DFT results

| Compound | Case | Method | Remark | NQCC C_Q for ¹⁷O [MHz] | Quadrupolar asymmetry parameter ηQ |
|---|---|---|---|---|---|
| amorphous InGaZnO4 of low density (5.24 g/cm³) | O atom (bonded to 3 In; 3.96 Å from the defect) at interstitial H (charge -1; as H on metal; nearest metals Zn at 1.8 Å, In at 1.9 Å, Zn at 2.7 Å, Ga at 2.7 Å and In at 2.8 Å) | DFT-r2SCAN | such values missed their lab check; a learned potential made the glass; usually not the lowest form at this charge; includes a lasting rearrangement of the glass | 5.01 | 0.52 |